First-principles data

compound  space group  case  method  magnitude of the slip vector [angstrom]
W  Im-3m  1/2[11-1](112) slip  r2SCAN meta-GGA  2.744
CuZn  Pm-3m  slip by 1/2[1-11] on (110)  r2SCAN meta-GGA  2.528
Cu  Fm-3m  1/2[1-10](110) slip  r2SCAN meta-GGA  2.528
zinc sulfide (ZnS)  F-43m  1/6[11-2](111) slip, slip between the narrowly spaced planes (glide set), biaxial in-plane strain of +2%  r2SCAN meta-GGA  2.245
intermetallic NiAl  Pm-3m  slip on (110) with slip vector [001], compressed by 3% perpendicular to the plane, with the work term for that constant stress included  r2SCAN meta-GGA  2.864
SiC  P63mc  1/3[2-1-10](0001) slip, 4H polytype, shuffle set, free-hole concentration 10×10²⁰ cm⁻³  r2SCAN meta-GGA  3.078
AlAs  F-43m  slip by 1/2[1-10] on (111), in the shuffle set, under 3% compressive strain along the plane's normal, counting the work against that constant stress  r2SCAN meta-GGA  4.016
gallium nitride (GaN)  F-43m  1/2[1-10](111) slip, shuffle set  r2SCAN meta-GGA  3.181